Computed values

fcc Rh(100) with 7.8 O atoms per nm², deposited at random and annealed, mean of 2 samples, 116 Å² surface cell
functional: r²SCAN
mean length of the Rh–O bonds joining the added atoms to the substrate: 2.01 Å